DFT-PBEsol gives 4H-ZnS (P63mc) (-1.5% biaxial strain in the (0001) plane) a strain normal to the (0001) plane of 0.979 %.
DFT-PBE predicts that TaVCSi (R3m) (+2.25% biaxial strain in the (0001) plane) has a strain normal to the (0001) plane of -2.532 %.
r2SCAN+D3(BJ) predicts that TiSn2S3Se3 (P3m1) (-0.8% biaxial strain in the (0001) plane) has a strain normal to the (0001) plane of 0.580 %.
PBE+D3(BJ) predicts that PbSiAs2 (R3m) (-0.75% (0001) biaxial strain) has a strain normal to the (0001) plane of -0.034 %.
rev-vdW-DF2 gives Ge3Ga2Te6 (R3m) (+2% biaxial strain in the (0001) plane) a strain normal to the (0001) plane of -2.214 %.
DFT-PBE gives HfTi2V2N5 (R3m) (-0.8% biaxial strain in the (0001) plane) a strain normal to the (0001) plane of 0.674 %.
r2SCAN+rVV10 gives graphite (C) (P63/mmc) (+1% biaxial strain in the (0001) plane) a strain normal to the (0001) plane of 0.224 %.
DFT-PBE gives Ga4Ni3Pt (R3) (+0.5% (0001) biaxial strain) a strain normal to the (0001) plane of -0.512 %.
DFT-PBE predicts that CSi3 (R3m) (+1.2% (0001) biaxial strain) has a strain normal to the (0001) plane of -0.658 %.
DFT-r2SCAN predicts that beta-quartz silica (-1.6% (0001) biaxial strain) has a strain normal to the (0001) plane of 1.871 %.
DFT-PBEsol gives Al2YLaO6 (R32) (+0.8% (0001) biaxial strain) a strain normal to the (0001) plane of -0.395 %.
DFT-PBE gives Al5V (R-3c) (+2% (0001) biaxial strain) a strain normal to the (0001) plane of -0.963 %.
DFT-PBE gives WMoN2 (P3m1) (+0.75% biaxial strain in the (0001) plane) a strain normal to the (0001) plane of -0.463 %.
DFT-PBE gives In8N5P3 (P3m1) (+3% (0001) biaxial strain) a strain normal to the (0001) plane of -2.371 %.
DFT-PBE gives MnNi6O8 (R-3m) (+0.5% (0001) biaxial strain) a strain normal to the (0001) plane of -0.517 %.
DFT-PBE predicts that hcp iridium (-3% (0001) biaxial strain) has a strain normal to the (0001) plane of 2.534 %.
DFT-PBEsol gives CuPt-ordered In0.5Ga0.5Sb (R3m) (-2% (0001) biaxial strain) a strain normal to the (0001) plane of 1.133 %.
DFT-PBE predicts that Al4AgNi2Ru (R-3m) (+3.6% (0001) biaxial strain) has a strain normal to the (0001) plane of -2.251 %.
DFT-PBEsol predicts that ordered Sc0.6In0.4N (R-3m) (-1.2% (0001) biaxial strain) has a strain normal to the (0001) plane of 0.664 %.
DFT-PBEsol predicts that ordered In0.5GaAl0.5Se3 (R3) (-1.6% (0001) biaxial strain) has a strain normal to the (0001) plane of 1.238 %.
DFT-PBE gives Mn2Ir4HgGe (R-3m) (-3% biaxial strain in the (0001) plane) a strain normal to the (0001) plane of 3.454 %.
DFT (LDA) gives In4GaAlAs6 (P3m1) (+1.6% biaxial strain in the (0001) plane) a strain normal to the (0001) plane of -1.000 %.
DFT-PBE gives GaAlN2 (P3m1) (-2.4% biaxial strain in the (0001) plane) a strain normal to the (0001) plane of 1.121 %.
DFT-PBEsol predicts that AgK5Se3 (P-62m) (-0.75% (0001) biaxial strain) has a strain normal to the (0001) plane of 0.015 %.
rev-vdW-DF2 gives h-boron nitride (P63/mmc) (-3% (0001) biaxial strain) a strain normal to the (0001) plane of -0.566 %.
DFT-r2SCAN gives MoRu3 (P63/mmc) (-1.5% biaxial strain in the (0001) plane) a strain normal to the (0001) plane of 0.878 %.
DFT-PBEsol gives δ′-NbN (P63/mmc) (+0.8% biaxial strain in the (0001) plane) a strain normal to the (0001) plane of -0.434 %.
DFT-PBEsol gives PdRh (R-3m) (+2.25% (0001) biaxial strain) a strain normal to the (0001) plane of -1.598 %.
PBE+D3(BJ) gives ordered GaTe0.5S0.5 (P-6m2) (+0.75% (0001) biaxial strain) a strain normal to the (0001) plane of -0.509 %.
DFT-PBEsol gives ordered Zr0.5Ti0.5N (R-3m) (+1.6% (0001) biaxial strain) a strain normal to the (0001) plane of -1.291 %.
DFT-PBE gives In2NAs (P3m1) (-0.75% (0001) biaxial strain) a strain normal to the (0001) plane of 0.547 %.
DFT-PBE predicts that Sc2H3P3O9 (P63/m) (+1.5% (0001) biaxial strain) has a strain normal to the (0001) plane of -0.302 %.